DFT results

Compound & Space group & Theory & Log moment slope with log volume & Hydrostatic bulk modulus [GPa] \\
\hline
CoNi2CuAl4 & R-3m & r2SCAN & 2.46 & 162 \\
V5Mn4Ga & P4/mmm & r2SCAN & 1.68 & 96.1 \\
Mn2TiSi & P4/mmm & r2SCAN & 2.41 & 121 \\
BaCaMg2Ni & P4/mmm & r2SCAN & 0.95 & 30.3 \\
AgCu2F4 & C2/c & r2SCAN & 0.03 & 48.8 \\
Pa3Sb4 & I-43d & r²SCAN+rVV10 & 1.05 & 82.2 \\
Sr2ScHfO6 & C2/m & r2SCAN & 0.38 & 140 \\
ZnRhTeO6 & P-31c & r2SCAN & 0.08 & 140 \\